Task: estimate the LAK on r2SCAN geometries result for a Ga atom (bonded to 4 O at 1.82 to 1.87 Å) (the highest in coupling of 3 such) in a-InGaZnO4 (low density, 5.53 g/cc) (defect-free, quenched sample 1) (remark: such values missed their lab check; a learned potential made the glass).
Answer: C_Q (e²qQ/h) of ⁷¹Ga 17.0 MHz

Q: What does r²SCAN give for a Ga atom (bonded to 4 O; 3.42 Å from the defect) at interstitial H (charge -1; as H on metal; nearest metals Ga at 1.6 Å, Ga at 2.5 Å, Zn at 2.8 Å, Zn at 2.9 Å and Zn at 3.4 Å) in amorphous phase of In-Ga-Zn-O with 1:3:2 cation stoichiometry (remark: such values missed their lab check; a learned potential made the glass; usually not the lowest form at this charge; includes a lasting rearrangement of the glass)?
A: The C_Q (e²qQ/h) of ⁷¹Ga is -8.8 MHz and the asymmetry parameter η of the electric field gradient tensor is 0.72.

Task: estimate the LAK on r2SCAN geometries result for a Ga atom (bonded to 4 O at 1.83 to 1.92 Å) in amorphous In-Ga-Zn oxide (In:Ga:Zn = 4:1:1) (defect-free, quenched sample 4) (remark: such values missed their lab check; a learned potential made the glass).
Answer: C_Q (e²qQ/h) of ⁷¹Ga 27.4 MHz

Q: What does HSE06 on r2SCAN geometries give for a Ga atom (bonded to 5 O; 3.96 Å from the defect) at an O vacancy holding two H (charge +2; as one H on metal and a hydroxyl; the missing O was bonded to 3 In; nearest metals In at 1.8 Å, In at 2.5 Å, In at 2.7 Å, Zn at 3.3 Å and In at 3.5 Å) in amorphous phase of In-Ga-Zn-O with 3:1:1 cation stoichiometry (remark: such values missed their lab check; a learned potential made the glass)?
A: The C_Q (e²qQ/h) of ⁷¹Ga is 12.9 MHz.

Task: estimate the r²SCAN result for a Ga atom (bonded to 4 O; 2.97 Å from the defect) at an O vacancy (charge 0; the missing O was bonded to 1 In and 3 Ga; nearest metals Ga at 1.3 Å, In at 2.2 Å, Ga at 2.4 Å, Ga at 3.0 Å and In at 3.5 Å) in amorphous In-Ga oxide (In:Ga = 1:5) (remark: such values missed their lab check; a learned potential made the glass).
Answer: C_Q (e²qQ/h) of ⁷¹Ga 13.4 MHz and asymmetry parameter η of the electric field gradient tensor 0.75

Task: estimate the r2SCAN with semicore states result for a Ga atom (bonded to 5 O at 1.87 to 2.11 Å) in amorphous Ga-Zn oxide (Ga:Zn = 5:1) (defect-free, quenched sample 2) (remark: such values missed their lab check; a learned potential made the glass).
Answer: C_Q (e²qQ/h) of ⁷¹Ga 12.1 MHz

Q: What does HSE06 on r2SCAN geometries give for a Ga atom (neighbours O at 1.83, 1.86 and 1.89 Å; H at 1.62 Å; nearest metal Ga at 2.81 Å; 1.62 Å from the defect) at an O vacancy holding one H (charge -1; as H on metal; the missing O was bonded to 2 In, 1 Ga and 1 Zn; nearest metals In at 1.5 Å, In at 1.8 Å, In at 2.6 Å, In at 2.8 Å and Ga at 3.4 Å) in amorphous phase of In-Ga-Zn-O with 2:3:1 cation stoichiometry (remark: such values missed their lab check; a learned potential made the glass; metals trap two of the electrons, and in HSE06 such forms are almost never as stable as charge +1)?
A: The C_Q (e²qQ/h) of ⁷¹Ga is 15.7 MHz and the asymmetry parameter η of the electric field gradient tensor is 0.82.

Task: estimate the HSE06 on r2SCAN geometries result for a Ga atom (bonded to 4 O; 3.23 Å from the defect) at interstitial H (charge -1; as H on metal; nearest metals Zn at 1.7 Å, Zn at 2.0 Å, Zn at 2.2 Å, Zn at 3.0 Å and Ga at 3.2 Å) in a-GaZnO (Ga:Zn = 1:5) (remark: such values missed their lab check; a learned potential made the glass; usually not the lowest form at this charge).
Answer: C_Q (e²qQ/h) of ⁷¹Ga 15.7 MHz

Task: estimate the LAK on r2SCAN geometries result for a Ga atom (bonded to 5 O; to 4 O without the defect; 2.76 Å from the defect) at interstitial H (charge -1; as a hydroxyl; nearest metals Ga at 2.6 Å, Ga at 2.6 Å, Ga at 2.8 Å, Ga at 2.8 Å and Ga at 2.9 Å) in am-Ga2O3 (remark: such values missed their lab check; a learned potential made the glass; metals trap two of the electrons, and in HSE06 such forms are almost never as stable as charge +1; the sign means little, as η is near 1).
Answer: C_Q (e²qQ/h) of ⁷¹Ga 18.5 MHz

Task: estimate the r²SCAN result for a Ga atom (bonded to 5 O at 1.86 to 2.13 Å) in amorphous phase of In-Ga-Zn-O with 4:2:3 cation stoichiometry (defect-free, quenched sample 3) (remark: such values missed their lab check; a learned potential made the glass).
Answer: C_Q (e²qQ/h) of ⁷¹Ga 14.2 MHz and asymmetry parameter η of the electric field gradient tensor 0.83

Task: estimate the r²SCAN result for a Ga atom (bonded to 4 O; 2.62 Å from the defect) at interstitial H (charge +1; as a hydroxyl; nearest metals Zn at 2.4 Å, In at 2.6 Å, Ga at 2.6 Å, In at 2.7 Å and In at 2.8 Å) in amorphous In-Ga-Zn oxide (In:Ga:Zn = 10:1:1) (remark: such values missed their lab check; a learned potential made the glass).
Answer: C_Q (e²qQ/h) of ⁷¹Ga 11.8 MHz and asymmetry parameter η of the electric field gradient tensor 0.89

Q: What does HSE06 on r2SCAN geometries give for a Ga atom (bonded to 4 O; 2.45 Å from the defect) at interstitial H (charge -1; as a hydroxyl; nearest metals Zn at 2.3 Å, Zn at 2.4 Å, Ga at 2.4 Å, Zn at 2.7 Å and Zn at 2.9 Å) in amorphous phase of In-Ga-Zn-O with 1:3:6 cation stoichiometry (remark: such values missed their lab check; a learned potential made the glass; metals trap two of the electrons, and in HSE06 such forms are almost never as stable as charge +1; the sign means little, as η is near 1)?
A: The C_Q (e²qQ/h) of ⁷¹Ga is -13.4 MHz.